First-principles data

Task: estimate the r2SCAN molecular dynamics result for the recoil ejection of H3O from the surface of monoclinic HfO2(-111), initially bare, with 10.7 HBr per nm² added (0 K, 1.31 nm² cell, one trajectory, 6.125 eV kick of H3O as one unit along the outward surface normal, not covalently bound, O 1.57 Å beneath the topmost atom).
Answer: max atomic displacement (slab atoms, at the time of H3O escape) 0.69 angstrom